hexagonal K3RbSb2Zn (P63/mmc, no. 194) | r²SCAN+rVV10 | magnitude of e²qQ/h at the Zn site: 43.5 MHz | maximum zinc nuclear quadrupole resonance (NQR) frequency: 13.0 MHz | electric field gradient Vzz at Sb: 9.81 ×10²¹ V/m² | η of the EFG at Sb: 0.00 | magnitude of e²qQ/h at the Sb site: 129 MHz | maximum antimony nuclear quadrupole resonance (NQR) frequency: 38.6 MHz
orthorhombic GaMg2Pt5 (Pbam, no. 55) | r²SCAN | magnitude of e²qQ/h at the Ga site: 20.3 MHz | maximum gallium nuclear quadrupole resonance (NQR) frequency: 10.2 MHz